Relaxed structures from a DFT study of the aqueous cleavage of the Si-N bond of Si(NHSiH3)2(NH2)-NHSiH3 (a cluster model of silicon nitride) by HF with HCl; 3 further explicit waters, its parts already together

They can include metastable forms and fragments. Learned potentials proposed many of the starting structures.

The reactants' complex (1 Cl, 1 F, 22 H, 4 N, 3 O and 4 Si atoms, singlet), relaxed in B3LYP-D4 in a continuum of water:
35
pbc="F F F"
N 1.299 0.891 0.373
Si 0.619 -0.088 -1.022
N 0.01 1.009 -2.166
Si -1.612 1.027 -2.793
N -0.605 -1.056 -0.368
Si -0.838 -2.754 -0.624
N 1.907 -0.99 -1.665
Si 2.347 -1.111 -3.343
F 1.635 -0.972 2.438
Cl -0.815 3.059 1.436
O -0.342 -0.39 3.618
O 0.141 2.175 4.288
O -2.184 0.282 1.743
H 0.61 1.587 0.745
H 2.136 1.426 0.108
H 0.629 1.742 -2.517
H -2.615 1.339 -1.744
H -1.662 2.075 -3.84
H -1.972 -0.284 -3.389
H -1.252 -0.621 0.307
H 0.164 -3.586 0.091
H -0.747 -3.084 -2.067
H -2.188 -3.101 -0.118
H 2.46 -1.56 -1.022
H 1.194 -1.537 -4.175
H 2.836 0.184 -3.881
H 3.428 -2.119 -3.441
H 0.743 -0.731 2.968
H -1.072 -0.251 2.959
H -0.168 0.525 3.975
H -1.904 1.223 1.628
H -0.442 2.553 4.964
H -0.171 2.562 3.435
H 1.564 0.269 1.166
H -3.134 0.308 1.934

The products' complex (1 Cl, 1 F, 22 H, 4 N, 3 O and 4 Si atoms, singlet), relaxed in B3LYP-D4 in a continuum of water:
35
pbc="F F F"
N -0.359 -2.97 0.694
Si -0.776 -1.239 -0.203
N -1.712 -2.074 -1.395
Si -2.604 -1.359 -2.691
N -1.418 -0.621 1.282
Si -2.099 0.941 1.564
N 1.759 1.594 -0.107
Si 3.425 1.969 -0.714
F -1.145 0.272 -1.004
Cl 2.511 -1.978 1.96
O -0.38 2.858 -1.53
O 0.866 -1.004 -0.502
O 1.754 0.99 2.659
H 0.372 -2.849 1.414
H -1.175 -3.395 1.146
H -1.787 -3.088 -1.338
H -1.754 -0.631 -3.669
H -3.662 -0.419 -2.235
H -3.273 -2.472 -3.417
H -0.813 1.986 -1.427
H -2.528 0.975 2.988
H -3.292 1.222 0.723
H -1.141 2.055 1.354
H -1.396 -1.22 2.104
H 3.767 3.313 -0.211
H 3.35 1.924 -2.186
H 4.308 0.923 -0.164
H 2.014 0.048 2.513
H 0.009 -3.665 0.037
H 1.033 2.244 -0.481
H 1.438 0.627 -0.38
H 1.71 1.587 0.939
H -0.961 3.48 -1.065
H 2.48 1.37 3.176
H 1.48 -1.393 0.165

An intermediate (1 Cl, 1 F, 22 H, 4 N, 3 O and 4 Si atoms, singlet), relaxed in B3LYP-D4 in a continuum of water:
35
pbc="F F F"
N -0.858 0.622 -1.494
Si 0.232 -0.778 -0.653
N 1.381 -0.692 -1.929
Si 2.781 -1.693 -2.144
N -1.148 -1.791 -0.493
Si -1.219 -3.32 0.318
N 0.531 0.391 0.762
Si 1.929 0.086 1.871
F 1.202 -1.953 0.168
Cl -3.576 1.538 0.109
O -1.784 0.382 2.374
O 0.633 2.984 -0.391
O -1.687 3.977 0.644
H -1.193 0.322 -2.416
H -2.319 3.228 0.511
H 1.211 -0.042 -2.695
H 2.454 -3.14 -2.197
H 3.806 -1.499 -1.089
H 3.381 -1.305 -3.447
H -2.04 -1.47 -0.865
H -2.627 -3.786 0.219
H -0.866 -3.227 1.758
H -0.348 -4.352 -0.298
H -0.34 0.399 1.356
H 3.144 -0.107 1.062
H 2.045 1.319 2.683
H 1.609 -1.063 2.734
H 1.389 3.54 -0.151
H -2.035 -0.537 2.555
H -1.706 0.882 -0.952
H 0.609 1.372 0.402
H -2.445 0.699 1.712
H -0.162 3.422 0.009
H -0.335 1.494 -1.639
H -1.645 4.097 1.605

An intermediate (1 Cl, 1 F, 22 H, 4 N, 3 O and 4 Si atoms, singlet), relaxed in B3LYP-D4 in a continuum of water:
35
pbc="F F F"
N -0.032 1.808 -0.274
Si 1.032 0.255 0.266
N 1.845 0.25 -1.249
Si 3.03 -0.896 -1.784
N -0.551 -0.723 0.326
Si -0.574 -2.336 1.151
N 1.461 1.019 1.745
Si 2.525 0.403 2.968
F 1.889 -1.173 0.741
Cl -1.872 -1.576 -2.442
O -2.596 1.067 1.159
O -1.066 1.409 -2.955
O -4.052 0.174 -0.976
H -0.451 1.704 -1.22
H -3.428 -0.43 -1.443
H 1.616 0.972 -1.929
H 2.506 -2.283 -1.86
H 4.248 -0.916 -0.935
H 3.431 -0.48 -3.154
H -0.89 -0.899 -0.652
H -2.002 -2.72 1.197
H -0.048 -2.17 2.516
H 0.191 -3.297 0.339
H -1.309 -0.127 0.736
H 3.883 0.092 2.454
H 2.653 1.471 3.994
H 2.003 -0.816 3.635
H -1.887 1.89 -3.137
H -3.038 0.852 1.993
H -0.81 2.001 0.369
H 1.119 1.962 1.923
H -3.216 0.773 0.444
H -1.339 0.464 -2.887
H 0.545 2.655 -0.307
H -4.816 -0.379 -0.755

An intermediate (1 Cl, 1 F, 22 H, 4 N, 3 O and 4 Si atoms, singlet), relaxed in B3LYP-D4 in a continuum of water:
35
pbc="F F F"
N 1.382 1.449 -0.681
Si 0.31 -0.203 -0.974
N 1.07 -0.424 -2.518
Si 0.808 -1.728 -3.618
N -1.181 0.768 -0.873
Si -2.725 0.139 -1.417
N 0.936 -0.884 0.489
Si 0.674 -2.5 1.032
F -0.645 -1.639 -1.24
Cl 2.044 0.53 3.567
O 0.759 2.788 1.965
O -1.462 1.537 1.663
O -0.988 -0.16 3.521
H 1.162 1.943 0.196
H 2.383 1.234 -0.647
H 1.776 0.246 -2.819
H -0.581 -1.798 -4.142
H 1.714 -1.501 -4.777
H 1.134 -3.063 -3.05
H -1.062 1.741 -1.167
H -3.234 -0.883 -0.475
H -3.666 1.291 -1.409
H -2.704 -0.418 -2.79
H 1.456 -0.304 1.15
H 1.529 -2.712 2.23
H -0.728 -2.784 1.445
H 1.054 -3.521 0.023
H 0.792 3.656 2.396
H 1.261 2.134 -1.434
H -0.639 2.131 1.795
H 1.248 2.157 2.56
H -1.377 1.156 0.699
H -1.347 0.781 2.349
H -0.004 -0.059 3.6
H -1.149 -1.101 3.35
